Simulation summary

β-carborundum, +2% biaxial strain parallel to (111), zero out-of-plane strain
functional: GW (G₀W₀@PBE)
calculated energy band gap: 2.11 eV
measured: unstrained SiC (β (cubic, 3C), F-43m): band gap = 2.3 eV